First-principles data

When Al1 Cu2 Ga1 S4 (I4̄) is calculated with PBE+D3(BJ), the energy relative to the composition-weighted average of CuAlS₂ and CuGaS₂ in their I4̄2d forms is 1.471 meV atom⁻¹.